Calculated properties

PtY6Cl10 [No. 2] | the study of doping limits (r²SCAN+rVV10, against HSE06's band edges) | p-type doping limit above the VBM -0.73 eV
MgHf2ZnAl8 [Pmmm] | r²SCAN | mean atomic volume 17 Å3/atom
Ca3Gd9Al13Si7O44N4 [C2] | r²SCAN | K$_{0}$ 183 GPa
TiCoGa [P-62m, No. 189] | r²SCAN (remark: the magnetic order is undecided) | maximum local moment m$_{max}$ 0.93 μB | J$_{s}$ 0.03 T | abs(P(E$_{F}$)) 12 % | E(lowest non-FM order) − E(FM) -15 meV per magnetic atom
(11-20)-oriented Tl$_{6}$Si$_{2}$O$_{7}$ surface [P-3, No. 147] | r²SCAN | surface energy per unit area 0.2 J/m^2
(10-10)-oriented hexagonal Y$_{2}$Co$_{17}$ surface | r²SCAN | surface energy per unit area 2.2 J/m^2
Zr$_{7}$Ni$_{4}$As$_{8}$ [Pm, No. 6] | r²SCAN | theoretical density 7.08 g cm⁻³ | cohesive energy 5.33 eV per atom | density of states at the Fermi energy 0.416 per eV per atom
Sr3VO4(AsO4) [R3] | r²SCAN (remark: without LO-TO splitting) | ω$_{max}$(Γ) 899 cm^-1
(1 2 0)-oriented Pd$_{2}$GaSn$_{3}$ surface [Pcca, No. 54] | r²SCAN | surface energy per unit area 0.7 J/m^2
Cs$_{2}$HgSe [Fm-3m, No. 225] | r²SCAN+rVV10 | shear modulus of elasticity 9 GPa | Young's modulus 23 GPa
ZrMnNi$_{4}$ [F-43m, No. 216] | r²SCAN | net magnetic moment μ 0.9 μB/atom
Na$_{2}$ZnGeO$_{4}$ [Pna2$_{1}$, No. 33] | r²SCAN | shear modulus of elasticity 25 GPa | Young's modulus 68 GPa
AgIn15Sn16O56 [R-3m] | r²SCAN | mean atomic volume 12 Å3/atom
SrPbS$_{2}$ [R-3m, No. 166] | r²SCAN+rVV10 | theoretical density 5.54 g cm⁻³ | energy relative to the most stable decomposition products 25 meV/atom | cohesive energy 4.37 eV per atom
Cs$_{2}$Rb$_{3}$Sr$_{2}$Ta$_{2}$O$_{8}$F$_{3}$ [P-1, No. 2] | r²SCAN | mean atomic volume 24 Å3/atom
SrHgS2 [R-3m] | HSE | computed band gap E$_{g}$ 3.2 eV
Mg$_{2}$TaBO$_{6}$ [Pnma, No. 62] | r²SCAN | net magnetic moment μ 0.0 μB/atom
CaF$_{2}$ [P-62m, No. 189] | r²SCAN+rVV10 | net magnetic moment μ 0.0 μB/atom
MnB3 [C2/m] | r²SCAN | Wulff-averaged surface energy 1.90 J/m^2 | Wulff area fraction of the main facet family 32 % | equilibrium crystal shape (ECS) flatness 1.07 | crystal elongation from the Wulff construction 1.11 | formation energy at a particle size of 5 nm -0.055 eV per atom
(0001)-oriented LaYO$_{3}$ surface [R-3, No. 148] | r²SCAN | surface energy per unit area 0.9 J/m^2
Sc2MoO6 [P42/mnm], Cr on Sc's site | r²SCAN, against HSE06's band edges | donor ionization energy ΔE$_{D}$ from the conduction band edge 1.60 eV | ionisation energy of the defect's deepest level with respect to the closer band edge 1.48 eV | acceptor level above the VBM 2.65 eV
BaAgAl4Si2 [R-3m] | GGA-PBEsol | mean atomic volume 22 Å3/atom
CeCoC$_{2}$ [Amm2, No. 38] | r²SCAN | net magnetic moment μ 0.0 μB/atom
RbFe(CO$_{3}$)$_{2}$ [R3, No. 146] | r²SCAN+U+rVV10 | computed band gap E$_{g}$ 2.4 eV